First-principles data

According to r2SCAN, a Sc substitutional on Ga adjacent to a H interstitial (Sc_Ga–H_i) in gallium nitride has a complex binding energy for Sc_Ga^× + H_i^• → (Sc_Ga-H_i)^• (positive means attraction) of 0.48 eV and a complex binding energy for Sc_Ga^× + H_i′ → (Sc_Ga-H_i)′ (positive means attraction) of 0.60 eV.